DFT results

When Cs2 O6 S2 (No. 186) is calculated with r²SCAN, the bulk modulus is 15 GPa. In experiments on Cs2 O6 S2 (hexagonal), the bulk modulus is 14.97 GPa (293 K, adiabatic, Hill average of single-crystal constants, optical).
We ran r²SCAN on L12 Ni$_3$Al and found that its bulk modulus is 203 GPa. When it is measured, the bulk modulus is 174 GPa.